First-principles data

MnNi6Ga (space group P4/mmm) by PBEsol → density of states N(E) averaged over approximately EF ± 0.2 eV 0.957 states/eV per atom, spin polarisation near the Fermi level -15.79 %, largest single-site spin moment (m_max) 3.028 μB, magnetocrystalline anisotropy energy E_MCA (positive favors an easy axis) -0.012 meV atom⁻¹, Ku -0.178 MJ/m³, local orbital moment on the most magnetic species 0.013 μB
FeN (space group I4/mmm) by HSE03 → largest single-site spin moment (m_max) 3.677 μB